{"formula": "Ta2O5(11-2) slab", "sg": "C2", "xc": "DFT (r2SCAN)", "surface formation energy [J/m2]": 0.23}
{"formula": "Ti2Cu(110) slab", "sg": "I4/mmm", "xc": "DFT (r2SCAN)", "surface formation energy [J/m2]": 2.20}